Crystal, Functional, Remark, ΔHr(T = 298 K) [kJ/mol]
bimolecular gas-phase exchange SiHCl3 + SiH2I2 → SiCl3I + SiH3I, r²SCAN-D4//ωB97X-D3(BJ), not checked against measurements, 8.8